Computed values

Compound; Space group; Case; Functional; Remark; Result
non-crystalline TiSi2O6; -; reaction Ti-O + H2O → Ti-OH + H-O of one molecule with one Ti-O bond, for cleavage of one 1.75 Å bond selected for a low transition-state energy, where the attacked Ti has 4 O neighbors and the departing O has 2 Ti neighbors, with an Ti–O–Ti angle of 99°; PBE0-D3(BJ) on r²SCAN+rVV10 geometries; "a learned potential made the glass; the attacked bond doesn't fully break"; "calculated supercell bandgap at the Γ point in the transition state 5.88 eV; calculated supercell band gap at Γ in the product state 5.69 eV"
TiF4 on hydroxylated monoclinic ZrO2(-111) with 4.5 bridging OH per nm²; -; intact molecule, surface coverage 0.75 nm^-2; r²SCAN+rVV10 in VASP; "not checked against measurements; a bond of the surface opens"; adsorption energy (negative if bound) -3.11 eV
a-Si2N2O surface with 1.7 NH2 nm⁻², 3.4 OH nm⁻² and 3.4 NH nm⁻²; -; reaction N-H* + AsH3 → N-AsH2* + H2, lateral cell area 1.18 nm², under 10 Pa of gas; transition-state theory on ωB97M-V//r²SCAN+rVV10; "r2SCAN+rVV10 missed its lab check on sticking probabilities; its edge-sharing tetrahedra may be unusually reactive; one patch of a glass that a learned potential made; the slab has a lower form; with estimated vibrations"; "log10 of the net turnover frequency in s⁻¹ at 150 °C, neglecting competing reactions -24.6; log10 of the net turnover frequency in s⁻¹ at 250 °C, neglecting competing reactions -19.7; log10 of the net turnover frequency in s⁻¹ at 350 °C, neglecting competing reactions -16.4; log10 of the net turnover frequency in s⁻¹ at 450 °C, neglecting competing reactions -13.9"
an O vacancy with added F near the interface of amorphous SiO2 on amorphous InGaZnO4 (model 2); -; 6.4 Å into the amorphous InGaZnO4 from interface 2; HISS; "one site in one model; includes a wider rearrangement of the stack; a lower structure may be missing; not checked against measurements"; "passivation reaction energy referenced to F2 molecules, with the Fermi level at mid-gap of amorphous InGaZnO4 (negative = exothermic) -2.52 eV; passivation reaction energy with HF as source and 1/2 H2 as by-product, EF at mid-gap of amorphous InGaZnO4 (negative if exothermic) 0.52 eV"
hydroxylated α-cristobalite SiO2(101) (single silanols, 4.9 OH/nm²); -; "Br atom (bonded to B; accepting an H bond from O; one of 3 alike) of intact adsorbed BBr3, adsorption density 0.61 nm⁻²"; HSE06 ΔSCF on r²SCAN+rVV10 geometries; its lab check passed, but had no case like this; Br 3d5/2 core ionization energy (relative to the vacuum level of the surface with no adsorbate, calibrated using one experimental peak) 75.04 eV
Si; Fd-3m; recoiling Si atom, bonded to 4 Si, 144-atom cell at 0 K, kicked about 3° off [111], 3° from pointing at a bonded neighbour, on a line that passes 0.1 Å from the Si atom 2.4 Å ahead, one trajectory after a recoil of 13.1 eV; r²SCAN molecular dynamics; -; "time to peak potential energy 101.9 fs; PKA displacement at the potential energy maximum 0.20 Å; closest approach between any two silicon atoms in the cell 1.65 Å"
CF3C(O)CC(CF3)O/Cu(111) adsorption system; -; -; rev-vdW-DF2; -; "closest O(ads)–Cu(surf) contact 2.00 Å; closest C(ads)–Cu(surf) contact 2.10 Å; O–C bond length in the adsorbate 1.27 Å; max. C-C bond length (adsorbate) 1.55 Å; longest carbon-fluorine bond length in the adsorbate 1.36 Å"
α-GeSe; Pnma; Sn on Se's site, in the growth that favours it most, with chemical potentials relative to the elements of -0.51 eV for Sn and -0.45 eV for Se; r²SCAN+rVV10 with HSE06 band edges; not checked against measurements; "formation energy at the VBM for charge state 0 2.22 eV; formation energy at the VBM for charge state -1 2.96 eV; formation energy at the VBM for charge state -2 3.76 eV; formation energy for EF in the middle of the band gap 2.22 eV"
cubic BAs; F-43m; Se dopant on an As site (Se_As), q = +1, defect density 1×10²⁰ cm⁻³, without phonon-carrier scattering; HSE06 (partly with r²SCAN force constants) + T-matrix and Boltzmann transport; the same calculation in r2SCAN missed its lab check on dopants that give free carriers; "average defect scattering rate of 1.5 THz phonons from mass contrast alone 0.00066 ns⁻¹; average defect scattering rate of 2 THz phonons from mass contrast alone 0.0022 ns⁻¹; average defect scattering rate of 3 THz phonons from mass contrast alone 0.015 ns⁻¹; average defect scattering rate of 4 THz phonons from mass contrast alone 0.088 ns⁻¹; average defect scattering rate of 6 THz phonons from mass contrast alone 0.59 ns⁻¹; average defect scattering rate of 8 THz phonons from mass contrast alone 0.67 ns⁻¹"
β-Si3N4; -; Zn dopant on a Si site (Zn_Si), charge -1, spin 1/2, about Cs symmetry, nucleus: Si with 4 N at 1.73 to 1.74 Å, 3.33 Å from the atom with the most spin, mean of 2 alike; DD-PBE0 on HSE06 geometries; the isotropic part lacks core polarization; "A_iso(²⁹Si) 2.93 MHz; b(²⁹Si) (A∥ = a + 2b) -0.48 MHz"
gas-phase reaction Cr(CO)5(OH2) → Cr(CO)4(OH2) + CO; -; -; r²SCAN-D4//PBE0-D3(BJ); "this method missed its lab check; a structure keeps a stray imaginary mode"; reaction enthalpy for bond cleavage at 298 K 152.4 kJ mol⁻¹
12-formula-unit anatase TiO2 cell containing 1 Zn_Ti and 1 oxygen vacancy (V_O); -; lowest-energy ordering found, mechanically free, monoclinic Cm, ideal anatase axes chosen so that a ≤ b; r²SCAN+rVV10; "not checked against measurements; an anion lies between two sites, so this means little; includes local shifts around the defects"; "mean polar displacement Δ_Ti along a 0.000 Å; average polar displacement of Ti along b 0.008 Å; mean Ti polar displacement ⟨uc⟩ 0.015 Å; point-charge polarization with formal ionic charges 4.2 μC/cm2"
gaseous TaCl3I; -; name: trichloroiodotantalum; r²SCAN-D4//ωB97X-D3(BJ); "not checked against measurements; probably a little low, as the bonds to iodine come out too short"; "vertical electron affinity (VEA) 1.66 eV; vertical detachment energy of the anion 2.22 eV"
rock-salt ScBi; Fm-3m; r2SCAN-relaxed structure; r²SCAN with spin–orbit coupling + Boltzmann transport with a constant mean free path; "the same calculation in r2SCAN missed its lab check; without dispersion, so weakly bound layers or chains may lie too far apart; the mean Hall coefficient's sign depends on the scattering that is assumed"; low-field ordinary Hall constant at 295 K (positive if hole-like) -9.20 ×10⁻¹⁰ m³/C
atomistic model 3 of SiO2 on the (001) surface of silicon; -; "Si atom (bonded to 1 F at 1.59 Å, 1 O at 1.62 Å and 2 Si at 2.33 to 2.36 Å; bonded to the added F; 0.8 Å into the Si from the interface) at a Si dangling bond (backed by two Si and one O) with added F (charge 0; 0.2 Å into the Si from the interface) in a stack"; PBEsol ΔSCF on HSE06 geometries; "atoms' shifts narrowly missed their lab check; one small model of the interface; the frozen core made Si's shifts 12% too large in test molecules"; "Si 2p binding energy minus its mean over interior atoms of the silicon without the defect 1.77 eV; initial-state component of the Si 2p binding-energy shift, referenced to the average peak position inside the pristine silicon 1.05 eV; final-state contribution to the Si 2p core-level shift relative to the mean line inside defect-free Si 0.72 eV"
cubic Ge; Fd-3m; Fe interstitial at the (111) coherent twin boundary, q = 0; r²SCAN (VASP); not checked against measurements; defect–fault interaction energy at the energetically preferred fault site, negative if attractive -0.141 eV
gas-phase reaction NbEtF4 → NbF4 + Et; -; -; a collision-limit estimate on ωB97M-V//PBE0-D3(BJ); not checked against measurements; "log10 of an upper bound on the high-pressure rate constant in s⁻¹ at 200 °C -3.8; log10 of an upper bound on the high-pressure rate constant in s⁻¹ at 300 °C 0.3; log10 of an upper bound on the high-pressure rate constant in s⁻¹ at 400 °C 3.1"
CH3CH* → CH3* + CH* on Al/Sc-terminated Al3Sc(111); -; -; harmonic transition-state theory on optB88-vdW//rev-vdW-DF2; the same calculation in rev-vdW-DF2 missed its lab check on barriers; "log10(k1/s⁻¹), forward step, T = 200 °C -3.6; log10(k1/s⁻¹), forward step, T = 300 °C -0.4; log10(k1/s⁻¹), forward step, T = 400 °C 1.8; base-10 logarithm of the per-site reverse rate constant in s⁻¹ at 300 °C and unit coverages 2.3"
amorphous InGaZnO4 (cooled at 3 K/ps); -; "In atom (neighbours O at 2.06, 2.09, 2.22, 2.23, 2.26 and 2.26 Å; nearest metal Ga at 3.02 Å; 2.8 Å from the defect) at interstitial H (charge +1; as a hydroxyl; nearest metals Ga at 2.5 Å, Zn at 2.7 Å, Zn at 2.7 Å, In at 2.8 Å and Zn at 2.8 Å)"; r2SCAN; "not checked against measurements; a learned potential made the glass; without the cell's charged background, about 0.2 eV higher per unit of positive charge; with the core hole its sign may differ"; "initial-state In 1s binding energy relative to the average for indium in the defect-free film 0.01 eV; initial-state In 1s core-level binding energy shift relative to the same atom in the defect-free structure 0.42 eV"
antiperovskite Ca3AuN; -; r2SCAN-relaxed structure; PBEsol + Boltzmann transport with a constant mean free path; not checked against measurements; "Δρ⊥/ρ0 (orbital, averaged over three axes, Bλ = 100 T·nm) 0.71 %; Δρ⊥/ρ0 (orbital, averaged over three axes, Bλ = 1000 T·nm) 31 %; longitudinal orbital MR ratio [ρ(B) − ρ(0)]/ρ(0) at Bℓ = 100 T nm, three-axis mean 0.15 %; longitudinal orbital MR ratio [ρ(B) − ρ(0)]/ρ(0) at Bℓ = 1000 T nm, three-axis mean 3.7 %"
Ruddlesden-Popper phase Ca3Zr2O7; -; stress-free crystal, space group 36 (Cmc21), undistorted RP cell directions, a no longer than b; r²SCAN+rVV10; -; "lattice parameter along the a axis 4.031 Å; lattice constant b 4.031 Å; c-axis lattice constant 19.742 Å; formula unit volume Vfu 160.35 Å³"
surface-bound Mo(NH3)Br3 on (001)-oriented, Mo/N-terminated beta-phase Mo2N; -; -; optB88-vdW//rev-vdW-DF2; "the same calculation in rev-vdW-DF2 missed its lab check; some starts fell apart, so it may be short-lived"; formation energy ΔEf with respect to solid molybdenum and gaseous HBr, NH3 and H2 -5.96 eV
otherwise clean Si(001)-2×1 with one P atom in the nearest like top site not bonded to the site; -; "reaction SiH2* → SiH* + H* (decomposition of an adsorbed fragment; the group's H moves to a surface Si atom that is two bonds from its site) bridging the two atoms of one dimer (Si and Si), 2.36 nm² surface cell"; RPBE//r²SCAN+rVV10; r2SCAN+rVV10 missed its lab check on barriers; "E_act 0.76 eV; reverse activation energy 0.87 eV"
gaseous CoO; -; name: cobalt monoxide; ωB97M-V//ωB97X-D3(BJ); "not checked against measurements; a ground state's spin is unsure"; EA (adiabatic) 1.51 eV